DFT results

r2SCAN+rVV10 run on Er-doped rutile TiO2 with 1 Er replacing Ti and 1 interstitial H per 16 formula units, most stable configuration found, fully relaxed cell, P1 symmetry (remark: not checked against measurements; the rutile cell can't hold a distortion that may lower it) finished: average length of the bonds to titanium = 1.951 Å, shortest Ti–ligand distance = 1.846 Å, effective CN of Ti atoms = 5.8, Δr_max(Ti) from the ideal site = 0.21 Å, average length of the bonds to erbium = 2.172 Å, shortest Er–ligand distance = 2.161 Å